{"formula": "Ca3MgRh4N4", "sg": "I-42m", "xc": "DFT-HSE06", "density of states within about 0.4 eV of the Fermi level [states/eV per atom]": 0.326, "energy of mixing from CaRhN and MgRhN in the P42/mmc structure [meV/atom]": 11.30}
{"formula": "In4Al2N5As", "sg": "P3m1", "xc": "mTASK", "density of states within about 0.4 eV of the Fermi level [states/eV per atom]": 0.041}
{"formula": "Zr8FeNi3", "sg": "P422", "xc": "LAK", "density of states within about 0.4 eV of the Fermi level [states/eV per atom]": 1.061}
{"formula": "Pd6CuAu2Zn3", "sg": "Cmmm, orthorhombic", "case": "20 GPa", "xc": "HSEsol", "density of states within about 0.4 eV of the Fermi level [states/eV per atom]": 0.181}
{"formula": "NbSe2", "sg": "C2/m, monoclinic", "xc": "optB86b-vdW", "density of states within about 0.4 eV of the Fermi level [states/eV per atom]": 0.548}
{"formula": "Ni6Ga4AlIn", "sg": "I4/mmm", "xc": "DFT-HSE06", "density of states within about 0.4 eV of the Fermi level [states/eV per atom]": 0.287, "highest zone-centre vibration of the computed cell [cm⁻¹]": 262.9}
{"formula": "Zr3ScV4Ge4", "sg": "I4mm, tetragonal", "xc": "DFT (LDA)", "density of states within about 0.4 eV of the Fermi level [states/eV per atom]": 0.670}
{"formula": "Mo3Co", "sg": "Pm-3n", "xc": "DFT-PBEsol", "density of states within about 0.4 eV of the Fermi level [states/eV per atom]": 1.130, "spin polarisation near the Fermi level [%]": -16.00, "largest spin moment on one atom [μB]": 0.976}
{"formula": "Pt2Pd", "sg": "Fmmm", "xc": "DFT-HSE06", "density of states within about 0.4 eV of the Fermi level [states/eV per atom]": 1.126}
{"formula": "NiPtPd8Bi2", "sg": "C2/m, monoclinic", "xc": "optB86b-vdW", "density of states within about 0.4 eV of the Fermi level [states/eV per atom]": 0.910}
{"formula": "Ag5PdSn2", "sg": "I4/mmm, tetragonal", "xc": "DFT (LDA)", "density of states within about 0.4 eV of the Fermi level [states/eV per atom]": 0.337}
{"formula": "NbNi2", "sg": "Cmcm, orthorhombic", "xc": "DFT-HSE06", "remark": "doubtful", "density of states within about 0.4 eV of the Fermi level [states/eV per atom]": 0.360}